Simulation summary

[rev-vdW-DF2] HfCp2Cl2 adsorbed on TiN(111), with a full layer of O in the places of the next N, coverage 1.08 per nm², intact (remark: an idealized termination; a bond of the surface opens): length of the shortest adsorbate-to-surface Cl-Ti bond = 2.39 Å